Simulation summary

According to DFT-HSE06, Zn_{Al} in wurtzite aluminum nitride (P63mc, #186) (total magnetization (μB): 2 for q = +1, 1 for q = 0) (remark: such barriers missed their lab check, and real ones can be far lower) has a classical capture barrier from the configuration-coordinate curves (hole capture at charge 0) of 0.08 eV and a Marcus capture barrier (hole capture at charge 0) of 0.08 eV.

According to DD-PBE0 on r2SCAN geometries, an interstitial In impurity in hydrogenated silicon nitride dielectric (amorphous SiN:H, [H] = 20 at.%) (Fermi level at the middle of the band gap) (remark: not checked against measurements; the glass is a bond-switching model; the guest binds to a flaw of the glass in some cells) has a most stable charge state of 1 e.